Simulation summary

compound; space group; system; method; remark; result
InGaZnO4 (IGZO); P2/m, monoclinic; aluminum–fluorine defect pair (Al(Ga)–F(i)), Ga and Zn ordered in rows, charge 0, spin 1/2, about C1 symmetry, nucleus: In with 6 O at 2.14 to 2.25 Å, 4.94 Å from the atom with the most spin; r2SCAN on HSE06 geometries; -; spin density integrated over the atom's Voronoi cell 0.000 electrons
splitting of surface-bound SiH2SiH2 into 2 surface-bound SiH2 fragments on silicon-terminated Mo5Si3(110); -; -; rev-vdW-DF2; not checked against measurements; reaction energy at infinite separation of the adsorbed species -0.08 eV
TiO2 (anatase, 8 f.u.) with In on 2 of the Ti sites and 2 H in interstitial positions; -; lowest-energy configuration found, relaxed to zero stress, space group P1, parent anatase axes with a ≤ b, single domain at 0 K and constant strain; r2SCAN+rVV10 with PBEsol's Born charges and ε∞; this method missed its lab check; "min. principal dielectric constant (static) 20.8; median eigenvalue of the static permittivity tensor εs 30.4; largest principal static dielectric constant 64.1"
aminated (001) surface of monoclinic HfO2, with 3.8 bridging NH2 and 3.8 bridging OH per nm²; -; etch step *Hf + *OH + HI(g) → *Hf-I + H2O(g) (HI turning OH into H2O), 1.06 nm^2 surface supercell; r2SCAN+rVV10; "not checked against measurements; the surface is metastable, as it has a lower form"; "activation barrier relative to the adsorbed state 0.08 eV; transition state energy with respect to the separated reactants -0.24 eV"
SiO2 (silica); -; O PKA, low-quartz structure, supercell of 180 atoms at 0 K, struck atom bound to 2 Si and launched with 15.7 eV along [0.1 0.09 -0.19 1], 54° from the vector to a bonded atom, Si at forward distance 1.0 Å and lateral offset 1.3 Å, one simulation; r²SCAN; not checked against measurements; total formation energy of the relaxed residual defects 7.83 eV
tricarbonyl(2,3-dimethylbutadiene)ruthenium adsorbed on Mo(110), with half a layer of O in threefold hollows (2×1); -; coverage 0.89 per nm², reacted: split into RuC8H10O2 (on Mo and O) and CO (on Mo), 1 Ru-C bond opened; rev-vdW-DF2; "not checked against measurements; other products may be lower"; energy of reactive adsorption from the gas phase, negative for exothermic adsorption -1.60 eV
[TiCl(OH)(H2O)4]²⁺ in aqueous solution; -; S = 0 state in an octahedral environment; ωB97M-V/SMD//B3LYP-D4 with 12 explicit outer waters; -; total intrinsic atomic orbital (IAO) charge on the outer waters 0.86 e
bare C54-TiSi2(001); -; "surface Si atom (bonded to 2 Si and 3 Ti, and to C of the adsorbate; 0.1 Å above the adsorbate-free surface's top heavy atom) beside intact adsorbed CO, coverage 0.64 per nm²"; r2SCAN+rVV10; "the thin slab distorts; the surface is metastable, as it has a lower form"; "d_min(Si–Si) 2.58 Å; d_max(Si–Si) 2.59 Å; min. Si-Ti bond distance 2.64 Å; maximum Si–Ti bond length 2.82 Å; r(Si_surf–C_ads) 1.90 Å"
Ru (ruthenium); P6_3/mmc, hexagonal; substitutional Ge solute on the Ru site at the core of a basal-slip ⟨a⟩ edge dislocation, dislocation with 1/3⟨11-20⟩ Burgers vector on the (0001) slip plane, line parallel to ⟨1-100⟩, supercell length 9.3 Å per defect along the line; GGA-PBEsol; -; "shortest interatomic distance to Ge at the core 2.44 Å; Loewdin partial charge of the germanium atom at the dislocation core -0.40 e; distance from the dislocation core center to the most stable site 1.9 Å; Voronoi excess volume of its most favourable core site before segregation 8.9 %"
gaseous RuCl2(CO)3; -; name: tricarbonyldichlororuthenium; binary-encounter-Bethe (BEB) theory on Hartree-Fock orbitals with an ωB97M-V threshold; "not checked against measurements; Hartree-Fock's electronic state may differ from DFT's"; "σ_ion (total, electron impact, 70 eV) 17.6 Å²; σ_ion (total, electron impact, 100 eV) 17.7 Å²; σ_ion (total, electron impact, 200 eV) 14.6 Å²; σ_ion (total, electron impact, 500 eV) 8.91 Å²; σ_ion (total, electron impact, 1000 eV) 5.49 Å²"
3C-SiC; F-43m; interstitial C, 3C polytype, charge +1, spin 1/2, about D2 symmetry, nucleus: Si with 4 C at 1.87 to 1.90 Å, 3.08 Å from the atom with the most spin, mean of 4 alike; HSE06; the isotropic part lacks core polarization; "²⁹Si HFC Axx (principal value of smallest magnitude) -3.20 MHz; median-magnitude eigenvalue of A(²⁹Si) -3.27 MHz; ²⁹Si A-tensor eigenvalue of greatest magnitude -4.43 MHz"
the gas-phase reaction Ru(acac)3 + H2O → Ru(OH)(acac)2 + Hacac; -; acac: acetylacetonato; PBE0-D3(BJ); "not checked against measurements; the saddle lies below the separated products; the barrier from the reactants' complex may be much higher"; "enthalpy of activation at 298 K (one step, relative to separated reactants) 88.2 kJ/mol; ΔS^‡ of the elementary step at 298 K and 1 bar, vs. separated reactants -147 J/(mol K)"
clean amorphous Al2O3 surface; -; reaction SiMe3(NMe2) → SiMe3* + NMe2* (dissociative adsorption), slab area 1.11 nm² per cell; r2SCAN+rVV10; one patch of a glass that a learned potential made; "final length of the Si-O bond formed in the reaction 1.71 Å; final length of the N-Al bond formed in the reaction 1.80 Å"
beta-Si3N4; P63/m; B on Si's site next to C on Si's site, charge +1, Cs symmetry, local vibrational mode: the 3rd highest of 4 found about its light atoms, in a phonon gap; r²SCAN; further local modes may be missing; "fraction of the mode's kinetic energy localized on the defect's B atom 0.20; squared amplitude of the normalised mass-weighted eigenvector on one N atom at a distance of 1.59 Å from the defect B 0.15; normalised kinetic energy distribution (KED) weight of the N atom contributing more to the mode out of 2 nearby 0.12; squared amplitude of the normalised mass-weighted eigenvector on one N atom at a distance of 1.58 Å from the defect B 0.12; fractional contribution of a nearby nitrogen atom to the kinetic energy of the mode (lesser of 2 such contributions) 0.07"
H2O2 adsorbed on the hydroxylated monoclinic ZrO2 (-111) surface (4.5 bridging OH/nm²); -; intact molecule, surface coverage 0.75 nm^-2; RPBE-D3//r2SCAN+rVV10; "not checked against measurements; at best metastable, as a reacted form is lower in r2SCAN+rVV10; a bond of the surface opens"; E_slab+ads − E_slab − E_ads,free -1.14 eV
wurtzite Al0.75Sc0.25N containing 16.7 at.% lanthanum relative to total cations; -; (0001) thin film under -1% biaxial strain, one quasirandom Al28Sc12La8N48 supercell, monodomain state; LDA; not checked against measurements; "piezoelectric stress coefficient e33 1.97 C/m²; piezoelectric stress coefficient e31 -0.84 C/m²; piezoelectric stress coefficient e15 -0.71 C/m²; clamped-film piezoelectric coefficient e31,f -1.94 C/m²"